Crystal & Symmetry & Method & Remark & Mixing energy relative to Lu$_{2}$S$_{2}$Te and Y$_{2}$S$_{2}$Te in the Immm structure [meV atom⁻¹] \\
\hline
monoclinic YLuS$_{2}$Te & C2, No. 5 & HSE06 hybrid DFT & doubtful: it includes the strain energy of another functional's geometry & 1.129 \\